DFT results

crystal & case & theory & remark & log10(r$_{net}$ / s⁻¹) per site at 150 °C, competing reactions neglected & log10(r$_{net}$ / s⁻¹) per site at 250 °C, competing reactions neglected & log10(r$_{net}$ / s⁻¹) per site at 350 °C, competing reactions neglected & log10(r$_{net}$ / s⁻¹) per site at 450 °C, competing reactions neglected \\
\hline
aminated m-HfO$_2$(001) (3.8 μ-NH$_2$ and 3.8 μ-OH per nm²) & reaction C4H9S* → C4H8 + S* + H* at a full inhibitor layer of butanethiol (bound by BuSH + NH2* → C4H9S* + NH3; 3.8 per nm²), A = 1.06 nm² per cell & transition-state theory on optB88-vdW//r2SCAN+rVV10 & r2SCAN+rVV10 missed its lab check on layers' densities and losses; a higher saddle may lie on the way; other bonds change too; the slab has a lower form; with estimated vibrations & -19.3 & -13.0 & -8.7 & -5.6 \\